Calculated properties

Crystal & System & Theory & Remark & XPS chemical shift ΔE$_{b}$ of the O 1s level relative to its mean in the defect-free film [eV] \\
\hline
amorphous-phase InGaZnO$_{4}$ & O atom (neighbours Ga at 1.91 Å (which has 4 O), In at 2.21 Å (4 O), In at 2.33 Å (6 O), In at 2.42 Å (6 O); 1.95 Å from the defect) at an O vacancy (charge +2; the missing O was bonded to 3 In and 1 Zn; nearest metals In at 2.2 Å, Zn at 2.3 Å, In at 2.4 Å, In at 2.6 Å and Ga at 3.1 Å) & r2SCAN ΔSCF & not checked against measurements; a learned potential made the glass; without the cell's charged background, about 0.2 eV higher per unit of positive charge & 0.73 \\